Calculated properties

triclinic ordered In0.25Ga0.75Sb0.25As0.75 [P1, No. 1] by GGA-PBEsol (remark: without LO-TO splitting) -> highest-frequency Γ mode without LO–TO splitting 253 1/cm
tetragonal AlCd4Ca5 [P4/mmm, No. 123] by GGA-PBEsol (remark: without LO-TO splitting) -> highest-frequency Γ mode without LO–TO splitting 220 1/cm
rhombohedral InPt3Sc4 [R-3m, No. 166] by GGA-PBEsol (remark: without LO-TO splitting) -> highest-frequency Γ mode without LO–TO splitting 248 1/cm
monoclinic AgAuBa [C2/m, No. 12] by SevenNet-l3i5 (machine-learned potential) (remark: without LO-TO splitting) -> highest-frequency Γ mode without LO–TO splitting 117 1/cm
triclinic C8H12O4 [P-1, No. 2], at 4 GPa by PET-OMat-S+D3(BJ) (machine-learned potential) (remark: without LO-TO splitting) -> highest-frequency Γ mode without LO–TO splitting 3468 1/cm
triclinic Ga2MgS2Se2 [P1, No. 1] by LC-ωPBE (remark: without LO-TO splitting) -> highest-frequency Γ mode without LO–TO splitting 382 1/cm
cubic Ir7Cr [Fm-3m, No. 225] by HSE06 (remark: without LO-TO splitting) -> highest-frequency Γ mode without LO–TO splitting 234 1/cm
hexagonal PtKH3 [P63/mmc, No. 194] by PET-OMat-S (machine-learned potential) (remark: without LO-TO splitting) -> highest-frequency Γ mode without LO–TO splitting 1510 1/cm
monoclinic C14H8S6 [P21/c, No. 14], at 3 GPa by rVV10 (remark: without LO-TO splitting) -> highest-frequency Γ mode without LO–TO splitting 3228 1/cm
tetragonal Ag3PS4 (silver orthothiophosphate) [I-42m, No. 121] by GGA-PBEsol (remark: without LO-TO splitting) -> highest-frequency Γ mode without LO–TO splitting 477 1/cm
zeta-Ti4N3 by PET-MAD-S 1.6 (machine-learned potential) (remark: without LO-TO splitting) -> highest-frequency Γ mode without LO–TO splitting 570 1/cm
tetragonal AlGa6Mg [P4/mmm, No. 123] by GGA-PBEsol (remark: without LO-TO splitting) -> highest-frequency Γ mode without LO–TO splitting 238 1/cm
hexagonal GeC (germanium carbide) [P63/mmc, No. 194], -2.4% [0001] uniaxial strain by rev-vdW-DF2 (remark: without LO-TO splitting) -> highest-frequency Γ mode without LO–TO splitting 843 1/cm
hexagonal TaTi2C [P63/mmc, No. 194] by PET-OMat-S (machine-learned potential) (remark: without LO-TO splitting) -> highest-frequency Γ mode without LO–TO splitting 628 1/cm
cubic In2Pu [Fd-3m, No. 227] by LDA (remark: without LO-TO splitting) -> highest-frequency Γ mode without LO–TO splitting 229 1/cm
Ir7Zn [Fm-3m] by HSE06 (remark: without LO-TO splitting) -> highest-frequency Γ mode without LO–TO splitting 214 1/cm